DFT results

When Ti3N (R-3c) is calculated with BLYP, the density of states within about 0.2 eV of the Fermi energy is 0.907 states/eV per atom.
We ran WC on MAX-phase V2CGe (+2.25% shear strain between [1-100] and [11-20]) and found that its computed band gap Eg is 0.00 eV. Experimentally, unstrained V2CGe (MAX phase, P63/mmc) has a band gap of 0 eV (a metal, no gap).